{"compound": "GaAlZn2Au4La2", "space_group": "C222", "system": "+1.8% shear strain between [100] and [010]", "method": "HSEsol", "calculated energy gap [eV]": 0.00}
{"compound": "MnCo3Pt2Ni2", "space_group": "P-4m2", "system": "at 8 GPa", "method": "r²SCAN+rVV10", "calculated energy gap [eV]": 0.00}
{"compound": "Al2CoIr", "space_group": "P4/mmm", "method": "MS1", "calculated energy gap [eV]": 0.00}
{"compound": "BaSrY2O5", "space_group": "P-1", "system": "P-1 order with 100% unlike pairs", "method": "HSE06 hybrid DFT", "calculated energy gap [eV]": 4.61}
{"compound": "orthorhombic silicon disulfide", "system": "-1.5% biaxial strain in the (010) plane", "method": "RS-DDH", "calculated energy gap [eV]": 4.68}
{"compound": "Ni2CuSn", "space_group": "P4/mmm", "system": "on the lattice of Pd2CuSn", "method": "DFT (PBEsol)", "calculated energy gap [eV]": 0.00}
{"compound": "silver aluminum telluride", "space_group": "Pna21", "method": "HSE06 hybrid DFT", "calculated energy gap [eV]": 2.19, "experiment": "AgAlTe2 (chalcopyrite, I-42d): band gap 2.27 eV (300 K)"}
{"compound": "NbCuO3", "space_group": "P21/c", "system": "-1% biaxial strain in the (001) plane", "method": "evGW@r²SCAN", "calculated energy gap [eV]": 1.53, "experiment": "unstrained NbCuO3 (phase not stated): band gap 2.0 eV (approximate)"}